Simulation summary

[revPBE] HfSn2STe4Se, sheet: DOS near E_F (about ±0.2 eV) = 0.229 states/eV per atom
[WC] YSc₂In₂N₅ [I4mm]: theoretical lowest direct bandgap = 0.557 eV
[GGA-PBEsol] TiMo₂SnS₈ [C2/m]: cell volume per atom = 19.5 Å3/atom
[WC] CoCl₂, 2D form, ε = +4% along the shortest lattice translation, zero transverse strain: maximum atom-resolved spin moment = 2.490 Bohr magnetons